{"compound": "ordered In0.5Al0.5GaPBi", "space_group": "Amm2", "method": "optB86b-vdW", "remark": "doubtful: it includes the strain energy of another functional's geometry", "ΔH_mix relative to InGa3P2Bi2 (Amm2) and InAl3P2Bi2 (Amm2) [meV atom⁻¹]": 2.622}
{"compound": "ordered In0.5AlGa0.5PBi", "space_group": "Amm2", "method": "WC", "remark": "doubtful: it includes the strain energy of another functional's geometry", "ΔH_mix relative to InGa3P2Bi2 (Amm2) and InAl3P2Bi2 (Amm2) [meV atom⁻¹]": 1.004}